1. Ba-doped rock-salt MgO (4 Ba replacing Mg in 16 formula units), single-domain crystal at 0 K modeled by one zero-stress SQS, strain held fixed, space group P1, pseudocubic lattice constants a ≤ b ≤ c: LDA (remark: not checked against measurements; the rock-salt cell is probably only metastable; the rock-salt cell is partly reconstructed; r2SCAN+rVV10 misses the rise in permittivity seen in real (Be,Mg)O films) permittivity between fields of ±1 MV/cm (along a) 15.3, polarization induced by 1 MV/cm (along a, in the stiffer sense) 1.25 μC/cm², energy density stored at 1 MV/cm (along a, in the stiffer sense) 0.62 J/cm³, polarization induced by 1 MV/cm (along a, in the softer sense) 1.29 μC/cm², energy density stored at 1 MV/cm (along a, in the softer sense) 0.65 J/cm³
2. Mo(110) with half a monolayer of O adsorbed at three-fold hollows in a (2×1) pattern, surface Mo atom (bonded to O and 10 Mo, and to S of the adsorbate; 1.1 Å below the adsorbate-free surface's top heavy atom) beside intact adsorbed thiophene, θ = 0.89 nm⁻²: r2SCAN+rVV10 bond length Mo-O 2.10 Å, shortest bond length Mo-Mo 2.60 Å, longest bond length Mo-Mo 3.24 Å, bond length Mo-S (to the adsorbate) 2.74 Å
3. freestanding (111)-oriented Hf0.5Zr0.5O2 thin film 8 cation layers thick, cut from the ferroelectric orthorhombic Pca2_1 phase, polarization along the c axis, alternating Hf/Zr layers, coverage of 4 H2O per 45 Å² on each surface: r2SCAN+rVV10 (remark: not checked against measurements) spacing between cation layers 7 and 8 (counted from the polarization's positive face) 2.955 Å
4. Al3Nb (space group I4/mmm), randomly distributed Nb_Al substitutional defects, DO22 structure, 12.0 defects/100 lattice sites = 16% of Al positions, stationary atoms, avg. over all directions: LDA + Kubo-Greenwood on PBEsol geometries (remark: not checked against measurements; may be somewhat high, as the method gives the perfect crystal a resistivity too; the host has few or slow carriers, so it may be off severalfold) residual resistivity 236 μΩ cm, residual resistivity per defect concentration 20 μΩ cm per % of sites
5. unsaturated bond on a Si atom bonded to three other Si atoms, close to the interface of Al2O3 on Si(001), 0.9 Å into the Si from interface 1, the upper (001) face of Si against Al2O3, total charge 0, reaction: Si• + HF → Si-F + H: HSE06 (remark: one path at one site in one model; the released atom ends up bonded, not free; not checked against measurements) energy of the final state relative to the neutral dangling bond alone and HF in the gas -0.04 eV, reaction energy from separated reactants to separated products 0.69 eV
6. gas-phase proton-transfer reaction Al(CH3)2Cl + HI → Al(CH3)2I + HCl: PW6B95-D3(BJ)//ωB97X-D3(BJ) (remark: the same calculation in ωB97M-V missed its lab check on activation energies; the saddle lies below the separated products) activation enthalpy at 298 K (from separated reactants, singlet path) -8.4 kJ/mol
7. Gd/Sc co-doped ZrO2 (3.12/3.12 cat.%, antipolar o-phase, Pbca) with 1.56% of its O sites vacant for charge balance, zero pressure, one Zr30GdScO63 SQS: HSE06 on r2SCAN+rVV10 geometries (remark: not checked against measurements; 4f levels left out) calculated band gap (counting any defect levels) 4.89 eV
8. Cl on O's site in amorphous In-Ga-Zn oxide (In:Ga:Zn = 2:2:1), at an O site originally bonded to Ga at 1.83 Å, Ga at 1.87 Å, In at 2.19 Å: HSE06 (relaxed in HSE06) (remark: a learned potential made the glass; not checked against measurements; one site in one model) transition level below conduction band (+1/-1) -0.23 eV
9. polar orthorhombic HfO2 (space group 29) with a cation-site Ce fraction of 12.5%, σ = 0, Hf28Ce4O64 SQS (one configuration), monodomain, direction 1 = longest axis, direction 3 = +P defined from the fluorite structure: r2SCAN+rVV10 (remark: not checked against measurements) elastic constant C44 91 GPa, elastic constant C55 87 GPa, elastic constant C66 124 GPa
10. gaseous 1,4-C6H4(NH2)2, name: 1,4-diaminobenzene: ωB97M-V//ωB97X-D3(BJ) C 2p share of the orbital emptied by vertical ionization 61 %, N 2p share of the orbital emptied by vertical ionization 35 %, root-mean-square radius of the orbital emptied by vertical ionization 2.3 Å
11. a-MgSiO3, reaction Si-O + H2O → Si-OH + H-O of one molecule with one Si-O bond, at one 1.62 Å bond picked as typical, with the attacked Si bonded to 4 O, and the leaving O to 1 Si and 2 Mg at angles of 98° and 130° to the bond, before the molecule comes: r2SCAN+rVV10 (remark: a learned potential made the glass) Bader charge of the attacked Si 3.22 e, Bader charge of the leaving O -1.63 e
12. octafluorocyclobutane adsorbed on bare Co(0001), 1.19 intact molecules per nm²: r2SCAN+rVV10 (remark: this method missed its lab check) adsorption energy (negative if bound) -0.41 eV
13. cleavage of the AlCl–NiPr2 bond in gas-phase AlCl(NiPr2): ωB97M-V//ωB97X-D3(BJ) (remark: not checked against measurements) bond dissociation energy at 0 K 1.64 eV
14. 4H-CSi, P-for-C substitution paired with a F-for-C substitution, lowest-energy configuration for each charge state: HSE06 (remark: not checked against measurements) lowest principal value of the elastic dipole (positive if it expands the crystal) (charge 0) 3.2 eV, middle principal value of the elastic dipole (positive if it expands the crystal) (charge 0) 22.1 eV, highest principal value of the elastic dipole (positive if it expands the crystal) (charge 0) 47.9 eV
15. AlMe2(OiPr) adsorbed on bare CoSi2(111), ending in a Si-Co-Si trilayer, 0.91 intact molecules per nm²: r2SCAN+rVV10 (remark: at best metastable, as a reacted form is lower in r2SCAN+rVV10) shortest bond from adsorbate Al to surface Co 2.61 Å, shortest bond from adsorbate O to surface Si 1.73 Å, largest change in Al-O bond length on adsorption 0.215 Å, largest change in C-O bond length on adsorption 0.067 Å, largest change in Al-C bond length on adsorption 0.041 Å
16. a-InGaZnO4 (low density, 5.53 g/cc), O atom (bonded to 2 In, 1 Ga and 1 Zn at 1.93 to 2.34 Å), quenched, defect-free, sample ID 7: LAK on r2SCAN geometries (remark: such values missed their lab check; a learned potential made the glass) quadrupole coupling C_Q of ¹⁷O 1.22 MHz
17. TiN(111) with a complete O monolayer at the would-be N positions and 1/3 ML of H bound to O, N atom (in a molecule with no bond to the surface; bonded to H and 3 C; donating an H bond to O) of intact adsorbed NMe3, θ = 1.08 nm⁻²: PBEsol ΔSCF on r2SCAN+rVV10 geometries (remark: not checked against measurements; an idealized termination; the hole is probably overscreened in this small cell; a charge-transfer final state, so the main line may lie higher) core-level N 1s binding-energy shift (relative to N bonded to 3 C in gaseous NMe3, after adding the adsorbate-free surface's work function) 1.32 eV
18. gas-phase reaction ZnBr2 + H2O → ZnBr(OH) + HBr: transition-state theory on CCSD(T)//ωB97M-V (remark: not checked against measurements; the saddle lies below the separated products; the barrier from the reactants' complex may be much higher) log10 of the rate per molecule in s⁻¹ under 100 Pa of the co-reactant (200 °C) -3.5, log10 of the rate per molecule in s⁻¹ under 100 Pa of the co-reactant (300 °C) -2.1, log10 of the rate per molecule in s⁻¹ under 100 Pa of the co-reactant (400 °C) -1.1
19. m-HfO2, O self-interstitial paired with an O self-interstitial, charge +1, spin 1/2, about C1 symmetry, nucleus: O with 3 Hf at 2.07 to 2.13 Å and 1 O at 2.20 Å, 2.2 Å from the atom with the most spin: r2SCAN on HSE06 geometries (remark: in a test radical the isotropic part was over 25% off the all-electron value) isotropic ¹⁷O hyperfine coupling a -39.3 MHz, axial ¹⁷O hyperfine coupling b (A∥ = a + 2b) -31.9 MHz
20. θ-Al2O3, diffusion of Al-site Si via Al vacancies, path: the lowest for long-range travel along one line, charge -2: HSE06 (remark: a rival form or path lies close; not checked against measurements) lowest principal value of the saddle's elastic dipole less the ground state's orientation average (positive if it expands the crystal) -8.0 eV, middle principal value of the saddle's elastic dipole less the ground state's orientation average (positive if it expands the crystal) -3.1 eV, highest principal value of the saddle's elastic dipole less the ground state's orientation average (positive if it expands the crystal) 17.5 eV
21. methyl-functionalized amorphous SiO2 (model of SiOCH) with 2.8 Si-CH3/nm² and 1.4 OH/nm², reaction C-H* + RuO4 → C-(RuO4·H)* at a full inhibitor layer of HCOOH (bound by HCOOH + OH* → CHO2* + H2O; 1.4 per nm²), supercell area of 1.45 nm²: r2SCAN+rVV10 (remark: not checked against measurements; one patch of a glass that a learned potential made; the slab may have a lower form) transition-state energy (relative to the separated reactants) 0.82 eV, activation barrier (from the adsorbed state) 1.37 eV, shift of the transition-state energy by the inhibitor (inhibited less uninhibited surface, each at its best site) 0.03 eV, reaction energy (from the separated reactants to the adsorbed products) -1.18 eV
22. gaseous Mo(CO)2(NH3), name: amminedicarbonylmolybdenum: CCSD(T)//ωB97X-D3(BJ) (remark: not checked against measurements) anion vertical detachment energy 0.81 eV
23. interstitial H atom near the interface of Al0.25Ga0.75As strained in-plane to GaAs(001), 5.6 Å into the Al0.25Ga0.75As from interface 1, bonded to 1 As + 1 Ga at charge +1, bonded to 1 Al at charge -1: HSE06 (remark: one site in one model) net spin moment (charge state +1) 0.00 μB, length of the H atom's shortest bond, to As (charge state +1) 1.527 Å, intrinsic atomic orbital (IAO) charge of the H atom (charge state +1) -0.05 e
24. pristine (100) facet of Cu, ordered monolayer of the alkyne C20H38 (R-C≡CH → RCC* + ½ H2, R = octadecyl), molecular coverage 4.51 nm⁻², 2 per periodic cell: optB88-vdW on rev-vdW-DF2 geometries (remark: not checked against measurements; noisy by about 0.05 eV) work function of the uncoated surface 4.83 eV